tetragonal ordered Pd₂Ge₀.₅Si₀.₅ (space group P4mm); PET-OMat-S (machine-learned potential); bulk elastic modulus: 153 GPa
rhombohedral Ga₃InBAs₅ (space group R3m); PET-OMat-S (machine-learned potential); bulk elastic modulus: 62 GPa
rhombohedral SnMg₂GeO₆ (space group R3); r²SCAN; bulk elastic modulus: 173 GPa
rhombohedral Ir₃S₈ (space group R-3); PBEsol; bulk elastic modulus: 122 GPa
cubic GaBa₃O (space group Pm-3m); HSE06; bulk elastic modulus: 34 GPa
rhombohedral MgHg₃Se₂Te₂ (space group R3m); PET-MAD-S 1.6 (machine-learned potential); bulk elastic modulus: 42 GPa
orthorhombic CuIrTa (space group Imm2); PBEsol; bulk elastic modulus: 259 GPa
trigonal GaZn₆Y₂ (space group P-3m1); PET-MAD-S 1.6 (machine-learned potential); bulk elastic modulus: 73 GPa